orthorhombic AlWO₄ (Cmmm, #65) was studied in optB86b-vdW, where its electronic DOS in a window of about ±0.2 eV centered on the Fermi energy equals 0.201 states/eV per atom.